DFT results

The reaction Hf(NMe2)4 → Hf(NMe2)3* + NMe2* (Hf(NMe2)4 = tetrakis(dimethylamido)hafnium) at a full inhibitor layer of acetic acid (bound by AcOH → C2H3O2* + ½ H2; 6.8 per nm²), less one molecule per cell, on Co(0001) (clean surface) (1.47 nm² cell, gas at 10 Pa) was studied in transition-state theory on rev-vdW-DF2//r2SCAN+rVV10 (remark: not checked against measurements; from a constrained structure, not a true saddle; the product can fall back, so it assumes a further step that takes 1 s; the top may be a constrained point on the way into the layer; with estimated vibrations), where its log10 of the net turnover frequency in s⁻¹ at 150 °C, neglecting competing reactions equals -11.7, its log10 of the net turnover frequency in s⁻¹ at 250 °C, neglecting competing reactions equals -13.0 and its log10 of the net turnover frequency in s⁻¹ at 350 °C, neglecting competing reactions equals -13.9. The reaction MoOF4 → MoOF3* + F* at a full inhibitor layer of bis(dimethylamino)dimethylsilane (bound by SiMe2(NMe2)2 + H* → SiC4H12N* + C2H7N; 2.1 per nm²) on OH-terminated amorphous SiO2 (4.1 OH nm⁻²) (1.45 nm² cell, gas at 10 Pa) was studied in transition-state theory on rev-vdW-DF2//r2SCAN+rVV10 (remark: not checked against measurements; a product has no bond to the surface, and might desorb; from a constrained structure, not a true saddle; one patch of a glass that a learned potential made; the product can fall back, so it assumes a further step that takes 1 s; the slab has a lower form; with estimated vibrations), where its log10 of the net turnover frequency in s⁻¹ at 250 °C, neglecting competing reactions equals -9.4, its log10 of the net turnover frequency in s⁻¹ at 400 °C, neglecting competing reactions equals -9.7 and its log10 of the net turnover frequency in s⁻¹ at 550 °C, neglecting competing reactions equals -10.4. Within transition-state theory on optB88-vdW//r2SCAN+rVV10, the reaction [C2H2N3]* + Ru(EtCp)2 → EtCp* + [C2H2N3]Ru(EtCp)* (Ru(EtCp)2 = bis(ethylcyclopentadienyl)ruthenium) at a full inhibitor layer of 1,2,4-triazole (bound by triazole → C2H2N3* + ½ H2; 5.6 per nm²) on TiN(100) (clean surface) (1.78 nm² cell, gas at 10 Pa) (remark: not checked against measurements; from a constrained structure, not a true saddle; the final products' energy is unknown; with estimated vibrations) is found to have a log10 of the net turnover frequency in s⁻¹ at 150 °C, neglecting competing reactions of -94.0, a log10 of the net turnover frequency in s⁻¹ at 250 °C, neglecting competing reactions of -76.2 and a log10 of the net turnover frequency in s⁻¹ at 350 °C, neglecting competing reactions of -64.0. Within transition-state theory on optB88-vdW//r2SCAN+rVV10, the reaction HfCpCl3 → Hf(C5H5)Cl2* + Cl* (HfCpCl3 = trichloro(cyclopentadienyl)hafnium) on clean C54-TiSi2(001) surface (1.57 nm² cell, gas at 10 Pa) (remark: r2SCAN+rVV10 missed its lab check on sticking probabilities; an upper limit; includes a rearrangement of the surface; no saddle was found; other bonds change too; the slab has a lower form) is found to have a log10 of the net turnover frequency in s⁻¹ at 150 °C, neglecting competing reactions of 4.1, a log10 of the net turnover frequency in s⁻¹ at 250 °C, neglecting competing reactions of 4.1, a log10 of the net turnover frequency in s⁻¹ at 350 °C, neglecting competing reactions of 4.1 and a log10 of the net turnover frequency in s⁻¹ at 450 °C, neglecting competing reactions of 4.0. Within transition-state theory on rev-vdW-DF2//r2SCAN+rVV10, the reaction [C2H5O]* + Ru(tmm)(CO)3 → [C2H5O]Ru(tmm)(CO)2* + CO (Ru(tmm)(CO)3 = tricarbonyl(trimethylenemethane)ruthenium) at a full inhibitor layer of ethanol (bound by EtOH → C2H5O* + ½ H2; 5.9 per nm²), less one molecule per cell, on Mo(110) (clean surface) (1.54 nm² cell, gas at 10 Pa) (remark: not checked against measurements; a lower path may exist; from a constrained structure, not a true saddle; the reference layer relaxed to a lower form; the top may be a constrained point on the way into the layer; with estimated vibrations) is found to have a log10 of the net turnover frequency in s⁻¹ at 150 °C, neglecting competing reactions of -10.4, a log10 of the net turnover frequency in s⁻¹ at 250 °C, neglecting competing reactions of -8.8 and a log10 of the net turnover frequency in s⁻¹ at 350 °C, neglecting competing reactions of -7.7. The reaction N-H* + HfCl4 → N-HfCl3* + HCl at a full inhibitor layer of pivalic acid (bound by tBuCOOH + NH2* → C5H9O2* + NH3; 3.4 per nm²), less one molecule per cell, on amorphous Si3N4 with surface densities of 4.3 NH2 and 4.3 NH per nm² (1.16 nm² cell, gas at 10 Pa) was studied in transition-state theory on HSE06-D3(BJ)//r2SCAN+rVV10 (remark: not checked against measurements; from a constrained structure, not a true saddle; its edge-sharing tetrahedra may be unusually reactive; one patch of a glass that a learned potential made; the slab has a lower form; the true top may be higher; with estimated vibrations), where its log10 of the net turnover frequency in s⁻¹ at 150 °C, neglecting competing reactions equals -8.0, its log10 of the net turnover frequency in s⁻¹ at 250 °C, neglecting competing reactions equals -4.6 and its log10 of the net turnover frequency in s⁻¹ at 350 °C, neglecting competing reactions equals -4.0. The reaction O-[C6H11]* + Ru(EtCp)2 → O-Ru(EtCp)* + [C6H11]EtCp (Ru(EtCp)2 = bis(ethylcyclopentadienyl)ruthenium) at a full inhibitor layer of 3-hexyne (bound by hexyne + H* → C6H11*; 2.5 per nm²), less one molecule per cell, on OH-terminated amorphous HfO2 (6.7 OH nm⁻²) (1.19 nm² cell, gas at 10 Pa) was studied in transition-state theory on rev-vdW-DF2//r2SCAN+rVV10 (remark: not checked against measurements; crowded by its periodic images; one patch of a glass that a learned potential made; with estimated vibrations), where its log10 of the net turnover frequency in s⁻¹ at 150 °C, neglecting competing reactions equals -31.2, its log10 of the net turnover frequency in s⁻¹ at 250 °C, neglecting competing reactions equals -25.6 and its log10 of the net turnover frequency in s⁻¹ at 350 °C, neglecting competing reactions equals -21.8. The reaction O-H* + MoO2Cl2 → O-MoO2Cl* + HCl at a full inhibitor layer of chlorotrimethylsilane (bound by SiMe3Cl + H* → SiC3H9* + HCl; 2.7 per nm²), less one molecule per cell, on OH-terminated amorphous Al2O3 (7.2 OH nm⁻²) (1.11 nm² cell, gas at 10 Pa) was studied in transition-state theory on HSE06-D3(BJ)//r2SCAN+rVV10 (remark: not checked against measurements; one patch of a glass that a learned potential made; the slab has a lower form; with estimated vibrations), where its log10 of the net turnover frequency in s⁻¹ at 250 °C, neglecting competing reactions equals 1.5, its log10 of the net turnover frequency in s⁻¹ at 400 °C, neglecting competing reactions equals 1.0 and its log10 of the net turnover frequency in s⁻¹ at 550 °C, neglecting competing reactions equals 0.7. The reaction MoO2Cl2 → MoOCl2* + O* at a full inhibitor layer of butanethiol (bound by BuSH → C4H9S* + ½ H2; 5.7 per nm²), less one molecule per cell, on Ru(0001) (clean surface) (1.57 nm² cell, gas at 10 Pa) was studied in transition-state theory on optB88-vdW//r2SCAN+rVV10 (remark: not checked against measurements; from a constrained structure, not a true saddle; the adsorbed precursor is ionized, so this holds only at about one per cell; the inhibitors move aside, over an unknown barrier; the product can fall back, so it assumes a further step that takes 1 s; the top may be a constrained point on the way into the layer; with estimated vibrations), where its log10 of the net turnover frequency in s⁻¹ at 250 °C, neglecting competing reactions equals 2.8, its log10 of the net turnover frequency in s⁻¹ at 400 °C, neglecting competing reactions equals -0.7 and its log10 of the net turnover frequency in s⁻¹ at 550 °C, neglecting competing reactions equals -3.0. The reaction MoOF4 → MoF4* + O* at a full inhibitor layer of bis(dimethylamino)dimethylsilane (bound by SiMe2(NMe2)2 → SiC4H12N* + C2H6N*; 1.3 per nm²), less one molecule per cell, on W(110) (clean surface) (1.48 nm² cell, gas at 10 Pa) was studied in transition-state theory on optB88-vdW//r2SCAN+rVV10 (remark: not checked against measurements; with estimated vibrations), where its log10 of the net turnover frequency in s⁻¹ at 250 °C, neglecting competing reactions equals 4.2, its log10 of the net turnover frequency in s⁻¹ at 400 °C, neglecting competing reactions equals 4.2 and its log10 of the net turnover frequency in s⁻¹ at 550 °C, neglecting competing reactions equals 4.1. The reaction [I]* + HfCp(NMe2)3 → NMe2* + [I]Hf(C5H5)(NMe2)2 (HfCp(NMe2)3 = (cyclopentadienyl)tris(dimethylamido)hafnium) at a full inhibitor layer of iodoethane (bound by EtI → C2H5* + I*; 2.7 per nm²) on Cu(111) (clean surface) (1.48 nm² cell, gas at 10 Pa) was studied in transition-state theory on optB88-vdW//r2SCAN+rVV10 (remark: not checked against measurements; from a constrained structure, not a true saddle; with estimated vibrations), where its log10 of the net turnover frequency in s⁻¹ at 150 °C, neglecting competing reactions equals -14.8, its log10 of the net turnover frequency in s⁻¹ at 250 °C, neglecting competing reactions equals -12.5 and its log10 of the net turnover frequency in s⁻¹ at 350 °C, neglecting competing reactions equals -10.8. Within transition-state theory on r2SCAN+rVV10, the reaction Si-H* + Ru(dmpd)2 → Si-Ru(dmpd)* + Hdmpd (with further changes of bonds; Ru(dmpd)2 = bis(2,4-dimethylpentadienyl)ruthenium) on H-passivated Si(100)-2×1 with each dimer atom bonded to one H (1.18 nm² cell, gas at 10 Pa) (remark: this method missed its lab check on sticking probabilities; a lower path may exist; crowded by its periodic images; other bonds change too; the saddle may be that of another motion; with estimated vibrations) is found to have a log10 of the net turnover frequency in s⁻¹ at 150 °C, neglecting competing reactions of -14.0, a log10 of the net turnover frequency in s⁻¹ at 250 °C, neglecting competing reactions of -12.1, a log10 of the net turnover frequency in s⁻¹ at 350 °C, neglecting competing reactions of -10.7 and a log10 of the net turnover frequency in s⁻¹ at 450 °C, neglecting competing reactions of -9.7.